Calculated properties

a mean-field microkinetic model on rev-vdW-DF2 (worse than guessing on published processes) run on thermal ALD of CoSi2 on Co/Si-terminated CoSi2(110) from Co(EtCp)2, then SiH2Cl2, doses: 10 Pa for 2 s then 100 Pa for 10 s, with 5 s purges (remark: this model missed its lab check; growth from the precursor alone may be false; the model has no sink for the precursor's carbon, so any that stays limits growth; some by-products' volatility is assumed; saturation is unsure, as dense layers rebuild the surface; no growth of CoSi2, with solid SiC favoured; that may be false, as this functional puts deposition too far uphill; not yet steady) finished: net Co loading per cycle at T = 100 °C = 0.0098 atoms/nm², net Si loading per cycle at T = 100 °C = 0.020 atoms/nm²
a mean-field microkinetic model on r²SCAN+rVV10//rev-vdW-DF2 (worse than guessing on published processes) run on thermal ALD of Co on Co(0001) from CoH(PF3)4, then CH3OH, doses: 10 Pa for 2 s then 100 Pa for 10 s, with 5 s purges (remark: this model missed its lab check; saturation is unsure, as dense layers rebuild the surface; unlimited, CVD-like growth from an endless supply of gas, with solid C favoured; not yet steady) finished: net Co loading per cycle at T = 300 °C = 1.0 atoms/nm²